First-principles data

| formula | space group | method | remark | result |
|---|---|---|---|---|
| Nb2Ru2Zn | Cmcm | r2SCAN | - | intraband plasma frequency 3.50 eV; root-mean-square Fermi velocity 3.27 ×10⁵ m/s; ρ·λ 14.8 ×10⁻¹⁶ Ω m²; lowest Drude plasma frequency 2.56 eV; plasma frequency along the direction where it is highest 4.47 eV; figure of merit ρλ along the optimal transport axis 9.00 ×10⁻¹⁶ Ω m² |
| ScRuPtGa | F-43m | r2SCAN | - | stiffness matrix element C11 295 GPa; stiffness matrix element C12 134 GPa; stiffness matrix element C44 96.7 GPa |
| CsHo2Ag3Te5 | Cmcm | r²SCAN+rVV10 | - | heat of formation -1.03 eV per atom |
| KLi2AcCl6 | R3 | r²SCAN+rVV10 | - | hole eff. mass (ab plane) 6.0 m_e; hole effective mass along c 1.2 m_e |
| MnCoNi2 | P4/mmm | r2SCAN | - | Bader partial charge averaged over Mn sites 0.62 e; Bader partial charge averaged over Co sites 0.03 e; Bader partial charge averaged over Ni sites -0.33 e |
| Zr2FeCu | Fm-3m | r2SCAN | - | wavelength of the reflectance dip 480 nm; reflectance at the dip 44 % |
| BaSrCa14 | Amm2 | r2SCAN | - | intraband plasma frequency 1.91 eV; root-mean-square Fermi velocity 2.63 ×10⁵ m/s; ρ·λ 39.4 ×10⁻¹⁶ Ω m²; lowest Drude plasma frequency 1.86 eV; plasma frequency along the direction where it is highest 1.95 eV; figure of merit ρλ along the optimal transport axis 38.2 ×10⁻¹⁶ Ω m² |
| RhPaTe2 | P21/m | r²SCAN+rVV10 | - | heat of formation -0.88 eV per atom |
| ScInGe | Cmcm | r2SCAN | - | G 34.5 GPa; Young's modulus (Y) 90.0 GPa; Poisson's ratio (μ) 0.30; density ρ 6.18 g cm⁻³; K 73.1 GPa; universal anisotropy index (5G_V/G_R + K_V/K_R − 6) 0.81 |
| Ba2Ir2InSn3 | Cm | r2SCAN | - | Ba 5p electron count per atom (filled states) 6.0; band center ε_5p − E_F of occupied Ba states -13.75 eV; Ir 5d electron count per atom (filled states) 8.3; band center ε_5d − E_F of occupied Ir states -2.30 eV; In 5s electron count per atom (filled states) 1.3; band center ε_5s − E_F of occupied In states -5.46 eV |
| CsPuSnF6 | P1 | r²SCAN shifted to the HSE06 gap | - | refractive index at 589 nm in a direction 15° from the a axis 1.56; refractive index at 589 nm at 46° to the c axis 1.57; refractive index at 589 nm in a direction 20° from the b axis 1.59 |
| KTl2MoCl6 | R-3m | r²SCAN+U+rVV10 | - | Mo–Cl nearest-neighbor distance 2.46 Å; K–Cl nearest-neighbor distance 3.05 Å; Tl–Cl nearest-neighbor distance 3.12 Å |
| CaPt2B | P6_222 | r2SCAN | - | interband ε_2 at 3 eV 9.5; interband ε_2 at 5 eV 6.6 |
| K3LiCr2Cl9 | P-3m1 | r²SCAN+U | - | magnetisation μ_0M 0.23 T |
| NdCoB5O10 | P2_1/c | r²SCAN+U | 4f levels left out | calculated E_g 3.92 eV |
| Th5PSe4 | I4/mmm | r²SCAN+rVV10 | - | Th–P nearest-neighbor distance 2.85 Å; Th–Se nearest-neighbor distance 2.95 Å |